Simulation summary

formula & space group & theory & remark & formation energy [eV per atom] \\
\hline
trigonal Li2GeF6 & No. 150 & LDA & doubtful: it includes the strain energy of another functional's geometry & -2.96 \\
monoclinic CdZn4Se3Te2 & No. 8 & r²SCAN & - & -0.70 \\
orthorhombic V5Mn6Si & No. 65 & MACE-MPA-0 (machine-learned potential) & - & -0.39 \\
cubic YMnNi4 & No. 216 & rMS-RPBEl & - & -0.31 \\
hexagonal In3O & No. 182 & r²SCAN & - & -0.44 \\
orthorhombic Sc6S2OSe6 & No. 44 & r²SCAN & - & -1.88 \\
CaAt2 & P-3m1 & rev-vdW-DF2 & - & -1.63 \\
trigonal Ca2ZnS3 & No. 164 & RPA@r2SCAN & doubtful: it includes the strain energy of another functional's geometry & -1.90 \\
rhombohedral Ag4BaAs2 & No. 166 & RPA@r2SCAN & - & -0.38 \\
orthorhombic In3BP3As & No. 38 & PET-OMat-S (machine-learned potential) & - & 0.05 \\
orthorhombic Ni7AgCuSn3 & No. 44 & r²SCAN & - & -0.03 \\
monoclinic HfV2Te4 & No. 8 & LDA & doubtful: it includes the strain energy of another functional's geometry & -0.37 \\
BaSBr & Immm & r²SCAN & - & -2.16 \\
trigonal Zr3Pt2S7Se3 & No. 156 & LDA & doubtful: it includes the strain energy of another functional's geometry & -1.12 \\
rhombohedral Al3VO7 & No. 160 & HSE06 & - & -2.91 \\
monoclinic LiCd2GaSe3S & No. 9 & MS0 & doubtful: it includes the strain energy of another functional's geometry & -0.78 \\